Computed values

According to r2SCAN, ZrTa3C3As2 (P2/m, No. 10) has a bulk modulus of 75 GPa.
At the r2SCAN+rVV10 level, Sr2ZnN2 (I4/mmm, No. 139) shows a shear modulus of 39 GPa and a Young's modulus of 99 GPa.
According to r2SCAN+rVV10, Ge2W8Se13S16 (P-1, No. 2) has a bulk modulus of 38 GPa.
At the r2SCAN level, Fe7Au (P4/mmm, No. 123) shows a formation energy of 0.0 eV/atom.
According to r2SCAN, La5Ti2O12 (C2/m, No. 12) (remark: with most of the surface rearranged) has an elongation of the equilibrium shape of 1.37, a flatness of the equilibrium shape of 1.16, a share of the equilibrium shape on its main form of face of 49 %, a mean surface energy of the equilibrium shape of 0.68 J/m², a formation energy of a 5 nm particle of -3.433 eV per atom and a sphericity of the equilibrium shape of 0.88.
According to r2SCAN, Ti4CuAu3 (Amm2, No. 38) has a density of 10.79 g/cm³, a cohesive energy of 4.49 eV/atom and a states at Fermi level of 0.794 per eV per atom.
According to HSE06, GeSeS (I212121, No. 24) has a calculated band gap of 2.7 eV.
According to r2SCAN, Sc3Ni8Si4 (Fm-3m) has a density of 6.32 g/cm³, an energy above competing phases of 51 meV/atom, a cohesive energy of 5.25 eV/atom and a states at Fermi level of 0.59 per eV per atom.